crystal, case, functional, remark, result
amorphous InGaZnO4 with a low mass density of 5.53 g cm⁻³, O atom (of those within 4 Å) whose 1s level changes most at an O vacancy (charge 0), LAK with a full core hole on r2SCAN geometries, such values missed their lab check; a learned potential made the glass; some sites may ionize in a larger cell; some sites include a lasting rearrangement of the glass, "change in centroid energy of an atom's O K-edge absorption on introducing the defect, average of 32 sites 0.02 eV; shift of the intensity-weighted mean energy of the oxygen K-edge absorption from the same atom's defect-free value, minimum over 32 sites -0.28 eV; first-moment (centroid) shift ΔE of the O K-edge absorption versus the same atom in the defect-free host, highest of 32 sites 0.36 eV; spread (1 s.d.) of the shift in the centre of gravity of the O K-edge absorption among 32 sites 0.18 eV; mean O K-edge XAS centroid shift for the 5 sites bonded to 2 Ga and 1 Zn, relative to the same atom in the defect-free structure 0.08 eV; mean O K-edge XAS centroid shift for the 5 sites bonded to 2 In and 1 Ga, relative to the same atom in the defect-free structure 0.02 eV"
a-Ga-Zn-O (cation ratio Ga:Zn = 1:5), hydroxyl's O at interstitial H (charge +1), r2SCAN with a full core hole, such values missed their lab check; a learned potential made the glass; some sites include a lasting rearrangement of the glass, "change in centroid energy of an atom's O K-edge absorption on introducing the defect, average of 28 sites 0.86 eV; shift of the intensity-weighted mean energy of the oxygen K-edge absorption from the same atom's defect-free value, minimum over 28 sites 0.53 eV; first-moment (centroid) shift ΔE of the O K-edge absorption versus the same atom in the defect-free host, highest of 28 sites 1.36 eV; spread (1 s.d.) of the shift in the centre of gravity of the O K-edge absorption among 28 sites 0.22 eV; mean O K-edge XAS centroid shift for the 5 sites bonded to 1 Ga and 2 Zn, relative to the same atom in the defect-free structure 0.86 eV; averaged shift in the mean absorption energy of the O K edge relative to the same atom without the defect, 19 sites bonded to 3 Zn 0.84 eV"
non-crystalline Ga2O3, O atom (of those within 4 Å) whose 1s level changes most at an O vacancy (charge +2), r2SCAN with a full core hole, such values missed their lab check; a learned potential made the glass; some sites aren't minima in HSE06; some sites include a lasting rearrangement of the glass, "change in centroid energy of an atom's O K-edge absorption on introducing the defect, average of 39 sites -0.18 eV; shift of the intensity-weighted mean energy of the oxygen K-edge absorption from the same atom's defect-free value, minimum over 39 sites -1.09 eV; first-moment (centroid) shift ΔE of the O K-edge absorption versus the same atom in the defect-free host, highest of 39 sites 0.55 eV; spread (1 s.d.) of the shift in the centre of gravity of the O K-edge absorption among 39 sites 0.31 eV; averaged shift in the mean absorption energy of the O K edge relative to the same atom without the defect, 34 sites bonded to 3 Ga -0.14 eV; averaged shift in the mean absorption energy of the O K edge relative to the same atom without the defect, 3 sites bonded to 4 Ga -0.57 eV"
a-In-Zn-O (cation ratio In:Zn = 1:2), O atom (of those within 4 Å) whose 1s level changes most at an O vacancy (charge +2), r2SCAN with a full core hole, such values missed their lab check; a learned potential made the glass; some sites aren't minima in HSE06; some sites include a lasting rearrangement of the glass, "mean O K-edge XAS centroid shift for the 10 sites bonded to 1 In and 3 Zn, relative to the same atom in the defect-free structure -0.22 eV; averaged shift in the mean absorption energy of the O K edge relative to the same atom without the defect, 5 sites bonded to 4 Zn -0.14 eV"
a-In-Ga-O (cation ratio In:Ga = 1:2), hydroxyl's O at interstitial H (charge +1), LAK with a full core hole on r2SCAN geometries, such values missed their lab check; a learned potential made the glass; some sites aren't minima in HSE06; some sites include a lasting rearrangement of the glass, "change in centroid energy of an atom's O K-edge absorption on introducing the defect, average of 32 sites 0.99 eV; shift of the intensity-weighted mean energy of the oxygen K-edge absorption from the same atom's defect-free value, minimum over 32 sites 0.55 eV; first-moment (centroid) shift ΔE of the O K-edge absorption versus the same atom in the defect-free host, highest of 32 sites 1.42 eV; spread (1 s.d.) of the shift in the centre of gravity of the O K-edge absorption among 32 sites 0.23 eV; averaged shift in the mean absorption energy of the O K edge relative to the same atom without the defect, 7 sites bonded to 2 Ga 0.96 eV; mean O K-edge XAS centroid shift for the 7 sites bonded to 2 In and 1 Ga, relative to the same atom in the defect-free structure 1.01 eV"